Calculated properties

1. interstitial F in a-InGaZnO4 at a reduced density of 4.75 g/cm³, defect charge -1, fluoride anion with In–F bonds of 2.09 Å and 2.26 Å: r²SCAN (remark: a learned potential made the glass) highest harmonic LVM wavenumber of the defect in a rigid host 394 1/cm, AIM charge q(F) of that atom -0.78 e